decomposition of adsorbed RhCl(CO)$_2$ to adsorbed RhCl(CO) and adsorbed CO on Rh(111) with 6.0 preadsorbed H atoms per nm², simulation cell of 1.01 nm² in the surface plane
functional: r²SCAN+rVV10//rev-vdW-DF2
remark: the same calculation in rev-vdW-DF2 missed its lab check on clean surfaces' barriers; the saddle has no imaginary mode on a rigid slab; the saddle is mainly another motion than the bond's breaking; the slab's lower magnetic state isn't used
activation barrier from the adsorbed reactant: 0.15 eV
energy of the transition state relative to the gas-phase reactant: -3.75 eV
energy of the transition state less that on the clean surface, both relative to the gas: 0.07 eV

amorphous mixed oxide of indium, gallium and zinc in the atomic proportions 3:1:2, Zn atom (bonded to 4 O; 2.86 Å from the defect) at an O vacancy (charge +2; the missing O was bonded to 1 In and 2 Zn; nearest metals Zn at 2.2 Å, In at 2.6 Å, Zn at 2.9 Å, Zn at 3.2 Å and In at 3.2 Å)
functional: HSE06 on r²SCAN geometries
remark: such values missed their lab check; a learned potential made the glass
quadrupole coupling C_Q of ⁶⁷Zn: -22.2 MHz

H$_3$PO$_4$-assisted aqueous reaction Si(NHSiH$_3$)$_2$(OH)-OSiH$_3$ + H2O (Si–O cleavage, Si oxynitride cluster model), 3 additional explicit water molecules, 1 M etchant, associative mechanism
functional: LC-ωPBE-D3(BJ)/SMD//B3LYP-D4
remark: this method missed its lab check
Gibbs energy barrier at 25 °C (largest rise from the reactants or any minimum reached first): 65.8 kJ/mol
log10 of the Eyring rate per bond in s⁻¹ (25 °C, 1 mol/L of etchant): 1.3

amorphous form of InGaZnO$_4$, O atom (bonded to 2 In, 1 Ga and 1 Zn; 3.74 Å from the defect) at an O vacancy (charge +2; the missing O was bonded to 1 In, 1 Ga and 1 Zn; nearest metals In at 2.1 Å, Ga at 2.3 Å, Zn at 2.4 Å, In at 3.0 Å and In at 3.4 Å)
functional: r2SCAN
remark: such values missed their lab check; a learned potential made the glass
quadrupole coupling C_Q of ¹⁷O: -2.20 MHz
field-gradient asymmetry η: 0.80